SnHf3C (#63) was studied in r2SCAN+rVV10, where its ΔE_f equals -0.8 eV atom⁻¹.